Computed values

compound, space group, case, functional, result, experiment
ordered CdS0.5Se0.5, "P4/nmm, No. 129", -, r2SCAN+rVV10, lattice parameter a 3.927 Å; cell parameter along the c axis 11.07 Å, -
Pt2GeCO2, Pc, "F substituting for O (3-fold site), 1 in 8", GGA-PBEsol, lattice parameter a 5.484 Å; cell parameter along the b axis 5.389 Å; cell parameter along the c axis 5.437 Å; average distance from the dopant site to its nearest neighbor 1.891 Å; ΔV_atom/V_atom 6.266 %, -
ordered Zr0.5Ti0.5H, "Pmmm, No. 47", "W_Ti, 1 in every 8 substituted", GGA-PBEsol, lattice parameter a 2.990 Å; cell parameter along the b axis 3.073 Å; cell parameter along the c axis 4.834 Å; mean dopant-site bond length (CN = 4) 1.837 Å; ΔV_atom/V_atom -0.852 %, -
YAl2In2N5, "R3m, No. 160", -, DFT-LDA, lattice parameter a 3.147 Å; cell parameter along the c axis 38.41 Å, -
rock-salt TiC, -, "Hf_Ti, 1 in every 16 substituted", GGA-PBE, lattice parameter a 4.359 Å; mean dopant-site bond length (CN = 6) 2.227 Å; ΔV_atom/V_atom 1.606 %, -
TaMoS3Te, "P3m1, No. 156", -, PBE+D3(BJ), lattice parameter a 3.225 Å; cell parameter along the c axis 12.70 Å, -
2H-WSe2, P63/mmc, "Ta substituting for W, under +0.8% of biaxial strain in the (0001) plane, 25% Ta", PBE+D3(BJ), lattice parameter a 3.307 Å; cell parameter along the c axis 12.74 Å; mean dopant-site bond length (CN = 6) 2.572 Å; ΔV_atom/V_atom -0.075 %, -
4Hb-TaSe2, "P6_3/mmc, No. 194", -, r2SCAN+D3(BJ), lattice parameter a 3.470 Å; cell parameter along the c axis 25.19 Å, "a = 3.46, c = 25.18 Å (4H(b))"
θ-Al2O3, "C2/m, No. 12", "N_O (site 2 of 3), 1 in every 18 substituted", GGA-PBEsol, lattice parameter a 11.92 Å; cell parameter along the b axis 2.933 Å; cell parameter along the c axis 5.609 Å; mean dopant-site bond length (CN = 3) 1.850 Å; ΔV_atom/V_atom 0.911 %, -
GaAlNP, "Pm, No. 6", "Ge_N (next to 3 Al and 1 Ga), 1 in every 8 substituted", GGA-PBEsol, lattice parameter a 5.932 Å; cell parameter along the b axis 3.522 Å; cell parameter along the c axis 6.073 Å; mean dopant-site bond length (CN = 4) 2.400 Å; ΔV_atom/V_atom 4.111 %, -
ordered Mg0.5Zn0.5Se, -, "slab cut parallel to the (11-20) plane, thickness ≈ 8 Å", GGA-PBEsol, lattice parameter a 6.713 Å; cell parameter along the b axis 7.071 Å; mean nearest-neighbour (NN) spacing 2.434 Å; thickness between the outermost atoms 6.696 Å, -
CaMg2I6, -, free-standing 2D crystal, GGA-PBEsol, lattice parameter a 4.214 Å; cell parameter along the b axis 22.08 Å; thickness between the outermost atoms 3.523 Å, -
PtSeTe, "P3m1, No. 156", -, GGA-PBEsol, lattice parameter a 3.913 Å; cell parameter along the c axis 4.914 Å, -
TiMoAl6, C2/m, "V substituting for Mo, 1 in 6", r²SCAN, lattice parameter a 9.231 Å; cell parameter along the b axis 3.777 Å; cell parameter along the c axis 7.619 Å; mean dopant-site bond length (CN = 12) 2.764 Å; ΔV_atom/V_atom -0.129 %, -
ZrIr3, -, "slab cut parallel to the (111) plane, thickness ≈ 9 Å", GGA-PBE, lattice parameter a 5.625 Å; mean nearest-neighbour (NN) spacing 2.748 Å; thickness between the outermost atoms 6.857 Å, -
ordered TaAs0.5P0.5, "Imm2, No. 44", -, GGA-PBEsol, lattice parameter a 3.349 Å; cell parameter along the b axis 3.390 Å; cell parameter along the c axis 11.45 Å; density 11.96 g/cm^3; mean nearest-neighbour (NN) spacing 2.535 Å; closest atom–atom distance 2.506 Å, -
BAs, "I-4m2, No. 119", "(001) biaxial strain, ε∥ = -0.8%", GGA-PBE, lattice parameter a 3.381 Å; cell parameter along the c axis 4.834 Å, -
ordered Ga0.5Al0.5N, "P3m1, No. 156", "Ge_Ga (site 2 of 3), dopant: Ge, 16.7%", GGA-PBEsol, lattice parameter a 3.159 Å; cell parameter along the c axis 15.38 Å; mean dopant-site bond length (CN = 4) 1.971 Å; ΔV_atom/V_atom 1.442 %, -
ordered Hf0.5Ti0.5N, "P4/mmm, No. 123", -, r²SCAN, lattice parameter a 3.112 Å; cell parameter along the c axis 4.393 Å, -
WMoTe4, -, "Ta substituting for Mo in a sheet, 1 in 6", GGA-PBE, lattice parameter a 3.475 Å; cell parameter along the b axis 6.369 Å; thickness between the outermost atoms 4.229 Å; mean dopant-site bond length (CN = 8) 2.843 Å; per-atom area change ΔA/A0 0.039 %, -
hcp Ru, -, "Co_Ru, dopant: Co, 6.25%", GGA-PBE, lattice parameter a 2.708 Å; cell parameter along the c axis 4.274 Å; mean dopant-site bond length (CN = 12) 2.662 Å; ΔV_atom/V_atom -1.339 %, -
AlBNAs, "P-6m2, No. 187", -, PBE+D3(BJ), lattice parameter a 3.257 Å; cell parameter along the c axis 6.615 Å; density 3.463 g/cm^3; mean nearest-neighbour (NN) spacing 1.880 Å; mean interatomic distance between arsenic and its 3 nearest neighbouring atoms 1.880 Å, -
TiAlAs, "Fdd2, No. 43", "Hf_Ti, at a (001) biaxial strain of +2.4% (ordered structure's axes), site fraction 1/8", GGA-PBE, lattice parameter a 5.174 Å; cell parameter along the b axis 9.105 Å; cell parameter along the c axis 8.541 Å; mean dopant-site bond length (CN = 10) 2.878 Å; ΔV_atom/V_atom 0.610 %, -
YScAlN3, "P3m1, No. 156", -, GGA-PBEsol, lattice parameter a 3.180 Å; cell parameter along the c axis 7.705 Å, -
GeSi11, "P3m1, No. 156", "Al_Ge, 1 in every 4 substituted", DFT-LDA, lattice parameter a 3.821 Å; cell parameter along the c axis 19.02 Å; mean dopant-site bond length (CN = 4) 2.403 Å; ΔV_atom/V_atom 0.277 %, -
ordered MoSe0.75S1.25, "Cm, No. 8", -, r2SCAN+D3(BJ), lattice parameter a 25.83 Å; cell parameter along the b axis 3.218 Å; cell parameter along the c axis 5.565 Å, -
PbSiGe2, "P3m1, No. 156", -, GGA-PBEsol, lattice parameter a 4.170 Å; cell parameter along the c axis 6.921 Å, -
SnGe2SeTe2, "P3m1, No. 156", -, GGA-PBE, lattice parameter a 4.239 Å; cell parameter along the c axis 10.94 Å; density 5.837 g/cm^3; mean nearest-neighbour (NN) spacing 2.861 Å; closest atom–atom distance 2.856 Å, -
VSSe, "P6_3mc, No. 186", "Cl_S, 1 in every 8 substituted", PBE+D3(BJ), lattice parameter a 3.228 Å; cell parameter along the c axis 11.88 Å; mean dopant-site bond length (CN = 3) 2.456 Å; ΔV_atom/V_atom 1.758 %, -
α-NiS, P63/mmc, "Cu substituting for Ni, 8.33% Cu", GGA-PBEsol, lattice parameter a 3.421 Å; cell parameter along the c axis 5.081 Å; mean dopant-site bond length (CN = 8) 2.438 Å; ΔV_atom/V_atom 0.961 %, -
KAlMo2O8, "P-3m1, No. 164", -, GGA-PBE, lattice parameter a 5.609 Å; cell parameter along the c axis 7.330 Å; density 3.209 g/cm^3; mean nearest-neighbour (NN) spacing 1.879 Å; closest atom–atom distance 1.734 Å, "a = 5.545, c = 7.07 Å (X-ray diffraction), density = 3.4 g/cm³ (X-ray density)"
KCl, -, "(110) film, about 9 Å thick", GGA-PBEsol, lattice parameter a 4.396 Å; cell parameter along the b axis 6.217 Å; mean nearest-neighbour (NN) spacing 3.027 Å; thickness between the outermost atoms 6.551 Å, -